DFT results

## CuAu2TaTe4 [P-42c, tetragonal]
phonons at Γ and the response to a field (r2SCAN) results
zero-frequency dielectric constant ε(0) given to AMSET: 9.7
ħω_po: 11 meV

## ZrSn2Se4 [Pbam], temperature: 900, bands: hse06, carriers: electrons, doping: 19
phonons at Γ and the response to a field (r2SCAN+rVV10) results
zero-frequency dielectric constant ε(0) given to AMSET: 24.7
ħω_po: 19 meV

## Cd5Te4S [R3m, rhombohedral]
phonons at Γ and the response to a field (r2SCAN+rVV10) results
zero-frequency dielectric constant ε(0) given to AMSET: 10.7
ħω_po: 23 meV

## BaAgCuSiTe4 [I-4, tetragonal], temperature: 600, bands: hse06, carriers: holes, doping: 19
phonons at Γ and the response to a field (r2SCAN) results
zero-frequency dielectric constant ε(0) given to AMSET: 12.5
ħω_po: 15 meV

## InGaTe5 [I-4, tetragonal], temperature: 600, bands: hse06, carriers: electrons, doping: 19
phonons at Γ and the response to a field (r2SCAN+rVV10) results
zero-frequency dielectric constant ε(0) given to AMSET: 22.3
ħω_po: 18 meV

## Cu2WO4 [P-1, triclinic]
phonons at Γ and the response to a field (r2SCAN) results
zero-frequency dielectric constant ε(0) given to AMSET: 11.7
ħω_po: 35 meV

## Na2MgSn [P63/mmc, hexagonal], temperature: 600, bands: hse06, carriers: holes, doping: 19
phonons at Γ and the response to a field (r2SCAN) results
zero-frequency dielectric constant ε(0) given to AMSET: 20.2
ħω_po: 21 meV

## cubic BaSnO3
phonons at Γ and the response to a field (r2SCAN) results
zero-frequency dielectric constant ε(0) given to AMSET: 18.3
ħω_po: 56 meV

## Cu3TaTe3Se [R3m, rhombohedral], temperature: 600, bands: hse06, carriers: electrons, doping: 19
phonons at Γ and the response to a field (r2SCAN) results
zero-frequency dielectric constant ε(0) given to AMSET: 8.3
ħω_po: 20 meV

## RbAu [Fm-3m, cubic], temperature: 300, bands: hse06, carriers: holes, doping: 19
phonons at Γ and the response to a field (r2SCAN+rVV10) results
zero-frequency dielectric constant ε(0) given to AMSET: 5.9
ħω_po: 11 meV

## MgTe [R-3m, rhombohedral], temperature: 900, bands: hse06, carriers: electrons, doping: 19
phonons at Γ and the response to a field (r2SCAN+rVV10) results
zero-frequency dielectric constant ε(0) given to AMSET: 18.2
ħω_po: 32 meV

## AuGaSe2 [Ibam, orthorhombic], temperature: 600, bands: hse06, carriers: holes, doping: 19
phonons at Γ and the response to a field (r2SCAN+rVV10) results
zero-frequency dielectric constant ε(0) given to AMSET: 9.7
ħω_po: 30 meV

## AgAuGeSe3 [Cc, monoclinic], temperature: 600, bands: hse06, carriers: electrons, doping: 19
phonons at Γ and the response to a field (r2SCAN) results
zero-frequency dielectric constant ε(0) given to AMSET: 10.4
ħω_po: 16 meV

## Y3AgCuAuTe6 [P3, trigonal], temperature: 900, bands: hse06, carriers: holes, doping: 19
phonons at Γ and the response to a field (r2SCAN) results
zero-frequency dielectric constant ε(0) given to AMSET: 19.0
ħω_po: 16 meV

## CsInTe2 [I-42d], temperature: 300, bands: hse06, carriers: electrons, doping: 19
phonons at Γ and the response to a field (r2SCAN+rVV10) results
zero-frequency dielectric constant ε(0) given to AMSET: 10.1
ħω_po: 13 meV

## Te5S [C2, monoclinic], temperature: 300, bands: hse06, carriers: electrons, doping: 19
phonons at Γ and the response to a field (r2SCAN+rVV10) results
zero-frequency dielectric constant ε(0) given to AMSET: 30.1
ħω_po: 14 meV

## SnGeTe2 [R3m], temperature: 600, bands: hse06, carriers: electrons, doping: 19
phonons at Γ and the response to a field (r2SCAN) results
zero-frequency dielectric constant ε(0) given to AMSET: 24.3
ħω_po: 20 meV

## Cu2HgTiSe4 [P-42m, tetragonal], temperature: 600, bands: hse06, carriers: holes, doping: 19
phonons at Γ and the response to a field (r2SCAN) results
zero-frequency dielectric constant ε(0) given to AMSET: 8.8
ħω_po: 12 meV

## In4Ga3N7 [P31, trigonal], temperature: 600, bands: hse06, carriers: holes, doping: 19
phonons at Γ and the response to a field (r2SCAN) results
zero-frequency dielectric constant ε(0) given to AMSET: 12.6
ħω_po: 77 meV

## ZnSbAs [P41212, tetragonal], temperature: 600, bands: hse06, carriers: electrons, doping: 19
phonons at Γ and the response to a field (r2SCAN) results
zero-frequency dielectric constant ε(0) given to AMSET: 12.6
ħω_po: 23 meV